Simulation summary

## tetragonal LaCoC in P42/mmc, #131
HSE06 results
density of states N(E) averaged over approximately E_F ± 0.4 eV: 0.403 states/eV per atom

## CaTi2O4-type magnesium aluminum oxide, Mg-site Zn, 1 in 6
HSE06 results
lattice constant a: 2.773 Å
length of lattice vector b: 9.163 Å
c-axis lattice parameter: 9.378 Å
mean dopant-site bond length (CN = 6): 2.153 Å
volume change per atom: 0.279 %

## monoclinic K2YSbS4 in P2/m, #10, neutral antisite Sb on the S sublattice (next to 2 Sb and 1 Y), 32-atom cell, from the pure elements
HSE06 results
remark: doubtful: it includes the strain energy of another functional's geometry
E_form: 2.95 eV

## cubic VIr7 in Fm-3m, #225, neutral interstitial N atom, 32-atom cell
LDA results
density of states N(E) averaged over approximately E_F ± 0.4 eV: 0.775 states/eV per atom

## LaCo2Ga5 in Immm
PET-OMat-S (machine-learned potential) results
mean atomic volume: 17.3 Å3/atom

## yttrium(III) iodide, Y-site La in a sheet, 1 in 8
HSE06 results
E_vac − E_VBM: 7.34 eV

## tetragonal BaPbCl4 in P4/mmm, #123, neutral Pb vacancy, 24-atom cell
BLYP results
net spin magnetic moment per cell: 1.936 μB
max. atomic spin moment m_s: 0.182 μB

## Rb2NaLaF6 in I4/m, (100) surface, 9.5 Å film
r2SCAN results
electron affinity: 1.33 eV

## tetragonal TaVAl6 in P4/mmm, #123, Ta-site Hf, 1 in 4
HSE06 results
density of states N(E) averaged over approximately E_F ± 0.4 eV: 0.158 states/eV per atom

## tetragonal WNi3Zn2 in P4/mmm, #123, (101) face, 5.1 Å film
HSE06 results
work function φ: 4.24 eV

## NiAs-type nickel(II) telluride in P63/mmc, #194
PBEsol+DMFT results
largest local d moment surviving at long times in the paramagnet: 0.093 μB
largest instantaneous d-shell moment m_inst: 0.977 μB
mass enhancement m*/m: 1.331

## tetragonal NaBaAgSnSe4 in I-4, #82, (100) face, 11.1 Å film
PBEsol results
E_vac − E_VBM: 5.49 eV